| compound | system | method | remark | result |
|---|---|---|---|---|
| gaseous Zr(OMe)3(OSiMe3)⁻ | doublet, anion of: trimethoxo(trimethylsiloxo)zirconium | ωB97X-D3(BJ) | the ion is at best metastable | Hirshfeld charge on Zr 0.55 e; lowest net charge (Hirshfeld) on an individual methoxido ligand -0.37 e; highest sum of Hirshfeld atomic charges within one methoxide ligand -0.35 e; sum of Hirshfeld atomic charges over the OSi(CH3)3 ligand -0.47 e; net Hirshfeld spin population at the Zr site 0.82; min Hirshfeld ρ$_{spin}$(OMe) over individual ligands 0.03 |
| gaseous ZrF4(AsH3)⁻ | doublet, in loosely held pieces, anion of: (arsine)tetrafluorozirconium | ωB97X-D3(BJ) | - | Hirshfeld charge on Zr 0.50 e; lowest Hirshfeld partial charge on any F atom -0.36 e; maximum Hirshfeld atomic charge q$_{max}$(F) -0.33 e; net Hirshfeld spin population at the Zr site 0.91; Hirshfeld spin population per F atom 0.02 |